When the (100) surface of SrLaNiO4 (I4mm) (5.7 Å film) is calculated with HSE06 (remark: doubtful: it includes the strain energy of another functional's geometry), the surface energy σ is 1.25 J/m². When a (11-20)-oriented surface of Ti2RhC (R-3m, no. 166) (7.4 Å thick layer) is calculated with r2SCAN+SOC (remark: doubtful: it includes the strain energy of another functional's geometry), the surface energy σ is 2.46 J/m². When the (11-20) surface of Au2SnBi (P-6m2) (4.5 Å film) is calculated with HSE06 (remark: doubtful: it includes the strain energy of another functional's geometry), the surface energy σ is 0.48 J/m². When a (100)-oriented surface of ZrAl2Si (I4/mmm, no. 139) (3.8 Å thick layer) is calculated with PET-OMat-S (machine-learned potential), the surface energy σ is 1.55 J/m². We ran PET-OMat-S (machine-learned potential) on a (100)-oriented surface of Y2IrNi (P2_1/m, no. 11) (5.2 Å thick layer) and found that its surface energy σ is 0.81 J/m². When a (100)-oriented surface of Y5PtSe4 (I4/mmm, no. 139) (4.0 Å thick layer) is calculated with HSE06 (remark: doubtful: it includes the strain energy of another functional's geometry), the surface energy σ is 1.01 J/m². We ran HSE06 on the (110) surface of AuAg4 (I4/mmm) (8.1 Å film) (remark: doubtful: it includes the strain energy of another functional's geometry) and found that its surface energy σ is 0.86 J/m². We ran MACE-MPA-0 (machine-learned potential) on a (110)-oriented surface of TiNb2 (I4/mmm, no. 139) (11.5 Å thick layer) and found that its surface energy σ is 1.84 J/m². When a (100)-oriented surface of Ti2RuNiGe2 (Pmn2_1, no. 31) (3.8 Å thick layer) is calculated with HSE03 (remark: doubtful: it includes the strain energy of another functional's geometry), the surface energy σ is 1.95 J/m². When a (001)-oriented surface of RaTe (Fm-3m, no. 225) (10.7 Å thick layer) is calculated with HSE06, the surface energy σ is 0.24 J/m². We ran r2SCAN+SOC on a (001)-oriented surface of BiGaO3 (Pcca, no. 54) (14.9 Å thick layer) (remark: doubtful: it includes the strain energy of another functional's geometry) and found that its surface energy σ is 1.43 J/m². When a (100)-oriented surface of Cu2InAlTe4 (I-4, no. 82) (6.1 Å thick layer) is calculated with PBEsol, the surface energy σ is 0.52 J/m².